First-principles data

antipolar o-HfO₂ (010) film (Pbca, freestanding, 5 cation layers thick), pristine surface, indexed using lattice parameters 10.0, 5.2 and 5.0 Å / r2SCAN on r2SCAN+rVV10 geometries (remark: not checked against measurements; it may have no barrier to the lower form; only metastable) / E_surf (mean of both faces): 1.96 J/m² / energy difference E − Em (m: bulk monoclinic P21/c phase): 658.2 meV per cation / vacuum-level difference ΔE_vac between the two sides (absolute value): 0.00 eV
free-standing (010) slab of polar orthorhombic (Pca21) Hf₀.₅Zr₀.₅O₂ with 8 cation layers, polarization along the c axis, alternating Hf/Zr layers, coverage of 2 H₂O per 27 Å² on each surface / PBEsol on r2SCAN+rVV10 geometries (remark: the same calculation in r2SCAN+rVV10 missed its lab check) / E_surf (mean of both faces, relative to the crystal and free H2O at 0 K): -0.19 J/m² / adsorption energy per H₂O relative to the bare film (negative if favorable): -1.652 eV
a free-standing (001) film of 6 cation layers cut from antipolar orthorhombic (Pbca) ZrO2, indexed on a 10.1 × 5.3 × 5.1 Å cell, at -1.5% biaxial strain, bare / PBEsol on r2SCAN+rVV10 geometries (remark: not checked against measurements; it may have no barrier to the lower form; only metastable) / E_surf (mean of both faces, relative to the equally strained crystal): 1.70 J/m² / excess energy over the strain-free bulk monoclinic polymorph (P21/c): 510.2 meV per cation / vacuum-level difference ΔE_vac between the two sides (absolute value): 0.00 eV
a free-standing (0001) film of 4 cation layers cut from hexagonal (P-3m1) La2O3, indexed on a 3.9 × 3.9 × 6.1 Å cell, 2×2 cell, with 3 NH3 taken up on each face per 53 Å² cell / r2SCAN+rVV10 (remark: not checked against measurements) / E_surf (mean of both faces, relative to the crystal and free NH3 at 0 K): 0.41 J/m² / energy relative to bulk h-phase (P-3m1) and molecular NH₃ at 0 K: 168.7 meV per cation / adsorption energy per NH₃ relative to the bare film (negative if favorable): -0.632 eV
free-standing α-Al₂O₃(11-20) slab (corundum, R-3c) with 6 cation layers, indexed with a = 4.8 Å, b = 4.8 Å, c = 13.0 Å, 1 × (O → 2 Cl) per 36 Å² surface cell on each side / r2SCAN on r2SCAN+rVV10 geometries (remark: not checked against measurements) / E_surf (mean of both faces, relative to the crystal and free HCl and H2O at 0 K): 1.64 J/m² / ΔEf with respect to the bulk α (corundum, R-3c) phase and free HCl and H₂O at 0 K: 303.1 meV per cation / reaction energy relative to the bare film per O replaced by 2 Cl, consuming HCl and releasing H₂O (negative if favorable): -1.443 eV / vacuum-level difference ΔE_vac between the two sides (absolute value): 0.00 eV
Co (3 3 1) surface (space group Fm-3m), unreconstructed (111) vicinal / r2SCAN+rVV10 on rescaled PBEsol geometries (remark: not checked against measurements) / E_surf: 3.03 J/m²; vs experimental value: Co (Fm-3m): mean surface energy = 2.282 J/m² (high temperature, near melting point)
a free-standing (-201) film of 6 cation layers cut from β (C2/m) Ga2O3, indexed on a 12.2 × 3.0 × 5.8 Å cell, 2×1 cell, with 1 × (O replaced by 2 Cl) on each face per 45 Å² cell / r2SCAN on r2SCAN+rVV10 geometries (remark: not checked against measurements) / E_surf (mean of both faces, relative to the crystal and free HCl and H2O at 0 K): 0.48 J/m² / energy relative to the bulk β (C2/m) phase and free HCl and H2O at 0 K: 111.4 meV per cation / reaction energy relative to the bare film per O replaced by 2 Cl, consuming HCl and releasing H₂O (negative if favorable): -1.686 eV / vacuum-level difference ΔE_vac between the two sides (absolute value): 0.00 eV